DFT results

When Ba2Pd4AuIn3 (space group P-4m2, no. 115) is calculated with r²SCAN, the ħω_p is 4.03 eV, the v_F,rms is 5.70 ×10⁵ m/s, the ρ_0 × λ is 18.6 ×10⁻¹⁶ Ω m², the smallest principal plasma frequency is 2.96 eV, the ħω_p (max) is 4.47 eV and the ρλ product along the best axis is 15.5 ×10⁻¹⁶ Ω m².
When Ta2V3Ru (space group R-3m) is calculated with r²SCAN, the unscreened plasma energy of the conduction electrons is 3.98 eV, the smallest principal Drude plasma energy ħω_p is 3.79 eV, the first (lowest) plasmon energy is 20.81 eV, the solar-weighted absorptance of an optically thick sample is 39 %, the T_lum (film thickness 10 nm) is 10 % and the spectral width of the indefinite-permittivity range is 0.00 eV.
We ran r²SCAN on Sc2AlSi2 (space group C2/m, no. 12) and found that its Si–Si nearest-neighbor distance is 2.39 Å, its nearest-neighbour Al–Si distance is 2.47 Å and its nearest-neighbour Sc–Si distance is 2.77 Å.
We ran r²SCAN+rVV10 on Sn2SeCl2 (space group R-3m, no. 166) and found that its formation energy is -0.82 eV/atom.
We ran r²SCAN on CuInAl4S8 (space group R3m, no. 160) and found that its average Bader volume of Cu is 14.2 Å³, its average Bader volume of In is 14.0 Å³, its average Bader volume of Al is 5.0 Å³ and its average Bader volume of S is 26.3 Å³.
We ran HSE on Sb4S3 (space group R-3m, no. 166) and found that its computed band gap including spin-orbit coupling is 0.00 eV.
We ran r²SCAN+rVV10 on C4H6ClLiO6 (space group P-1, no. 2) and found that its mean net atomic charge of Li from Bader analysis is 0.91 e, its mean net atomic charge of H from Bader analysis is 0.08 e, its mean net atomic charge of C from Bader analysis is 0.50 e, its mean net atomic charge of O from Bader analysis is -1.12 e and its mean net atomic charge of Cl from Bader analysis is 3.35 e.
When TlHgSbS3 (space group P21/m, no. 11) is calculated with HSE, the computed band-gap energy is 1.50 eV.
When christelite (Cu2Zn3(SO4)2(OH)6·4H2O) is calculated with r²SCAN, the hole eff. mass (3° from [1−10]) is 2.6 m_e and the hole eff. mass (13° from [110]) is 7.4 m_e.
When NiZnGe (space group P4/nmm, no. 129) is calculated with r²SCAN, the average Bader volume of Ni is 11.8 Å³, the average Bader volume of Zn is 13.0 Å³ and the average Bader volume of Ge is 17.4 Å³.
When CaLa2IrO6 (space group P21/c, no. 14) is calculated with r²SCAN, the stiffness coefficient c46 is 8.4 GPa.
We ran r²SCAN on RbEuPO4 (space group Pnma, no. 62) and found that its magnetic moment per atom is 1.00 Bohr magnetons per atom.